Calculated properties

At the HSE06 level, SrHgIn2Ge in I4mm (-2.4% biaxial strain in the (110) plane) shows a calculated band gap of 0.0 eV.
At the r2SCAN0 level, monoclinic InSc5N6 in P2/m, monoclinic shows a calculated band gap of 2.5 eV.
At the GFN1-xTB (tight binding) level, GeSiC2 in P-6m2 (at 3 GPa) shows a calculated band gap of 2.0 eV.
At the evGW0@r2SCAN level, monoclinic NiCuGe3O8 in Cm, monoclinic ((100) plane strained biaxially by -0.75%) shows a calculated band gap of 4.4 eV.
According to r2SCAN, YCuP in P-6m2 has a calculated band gap of 0.0 eV.
According to sX-LDA, monoclinic AgTe2 in C2/c, monoclinic has a calculated band gap of 0.0 eV.
At the PBEsol0 level, Sc2AlN3 in Immm shows a calculated band gap of 2.1 eV.
According to HSE06, tetragonal Bi2Ca3Ba2O2 in P-4m2, tetragonal has a calculated band gap of 1.1 eV.
According to PBEsol, orthorhombic Pb3SnC2Ge2 in Pmm2, orthorhombic ((001) plane strained biaxially by +0.8%) has a calculated band gap of 0.0 eV.
At the DD-r2SCANH level, KLiZnO2 in P3m1 shows a calculated band gap of 4.7 eV.
At the HISS+SOC level, monoclinic CdCu2SiSe2Te2 in C2, monoclinic shows a calculated band gap of 1.7 eV.
At the LAK level, tetragonal ZnPb2SeTe2 in I-4m2, tetragonal shows a calculated band gap of 1.0 eV.
According to LDA, monoclinic Sr4BrCl7 in Pm, monoclinic has a calculated band gap of 5.3 eV.
According to HSE06, rhombohedral Cd3Mg2Se3Te2 in R3m, rhombohedral (uniaxial [0001] strain of -2.4%) has a calculated band gap of 1.3 eV.
According to r2SCAN, cubic AlNiCoNb in F-43m, cubic (uniaxial [111] strain of +1%) has a calculated band gap of 0.0 eV.
According to AM05+U, orthorhombic MnTe in Cmc2_1, orthorhombic ((100) plane strained biaxially by -2.4%) has a calculated band gap of 2.1 eV. In the lab, unstrained MnTe (NiAs type, P63/mmc) shows an optical gap of 1.3 eV (bulk, p-d transition).
At the DD-RSH-CAM level, BaCdBiH in P3m1 shows a calculated band gap of 0.9 eV.
At the SCAN0 level, Ba2CuNiO4 in C2/m (-2% biaxial strain in the (001) plane) shows a calculated band gap of 4.0 eV.
According to GW (G₀W₀@HSE06), Mg2GeO4 in Fd-3m (-3% uniaxial strain along [001]) has a calculated band gap of 6.8 eV. In the lab, Mg2GeO4 (spinel, Fd-3m) shows an optical gap of 5.1 eV (film, spectroscopic ellipsometry).
According to HSE12s, Sc4Ga3N7 in R3m (on the lattice of Sc4In3N7) has a calculated band gap of 1.9 eV.
At the HSE06 level, orthorhombic Sn5Ge2Si3 in Imm2, orthorhombic shows a calculated band gap of 0.0 eV.
At the HSE06 level, Ca2C3 in C2/m shows a calculated band gap of 1.8 eV.
According to vdW-DF3-opt1, SbGa2B2P5 in R3m (at 1.5 GPa) has a calculated band gap of 0.0 eV.
At the HSEsol level, Ti3VNiZn in Imm2 (remark: doubtful: it relaxed to a cell whose proportions differ from the given one's by over 8%) shows a calculated band gap of 0.0 eV.